WCl5 on the (0001) face of low-quartz SiO2 bearing 9.7 geminal silanol groups per nm², molecular adsorption, coverage 0.70 nm⁻² | r²SCAN+rVV10 | deformation energy of the surface 0.40 eV | deformation energy of the adsorbate 0.50 eV | interaction energy of the deformed adsorbate and surface -1.89 eV | nonlocal dispersion term of the adsorption energy -0.44 eV | zero-point energy change on adsorption 0.02 eV | highest harmonic wavenumber of the adsorbate 401 cm-1
low-density amorphous structure of InGaZnO4 at 5.53 grams per cubic centimetre, O atom (bonded to 2 In, 1 Ga and 1 Zn at 1.87 to 2.53 Å), quenched structure 4, no defects | HSE06 on r²SCAN geometries (remark: such values missed their lab check; a learned potential made the glass) | quadrupole coupling C_Q of ¹⁷O 4.02 MHz
Ru (0001), bare, reaction [C5H6O2]H* + Hf(MeCp)2Me(OMe) → [C5H6O2]Hf(MeCp)2(OMe)* + CH4 (Hf(MeCp)2Me(OMe) = methoxo(methyl)bis(methylcyclopentadienyl)hafnium) at a full inhibitor layer of acetylacetone (enol) (bound by Hacac → C5H7O2* + ½ H2; 2.5 per nm²), less one molecule per cell,, simulation cell cross-section 1.57 nm² | optB88-vdW//r²SCAN+rVV10 (remark: not checked against measurements) | transition-state energy (relative to the separated reactants) 0.31 eV | activation barrier (from the adsorbed state) 1.57 eV | reaction energy (from the separated reactants to the adsorbed products) -2.30 eV | reaction energy (from the separated reactants to the separated products) -2.07 eV
F-terminated m-HfO2(-111) (18.3 F nm⁻²), reaction Hf* + 4 F* + 2 CH3CN(g) → Hf vacancy + HfF4(CH3CN)2(g) at a top Hf atom (originally bonded to already come out onto the surface, 6.3 Å from its site, and has 6 F), restructured surface, 1.31 nm² supercell | r²SCAN+rVV10 (remark: not checked against measurements; the surface has many rebuilt forms, and lower ones may exist; the surface is metastable, as it has a lower form) | overall reaction energy per atom removed 1.46 eV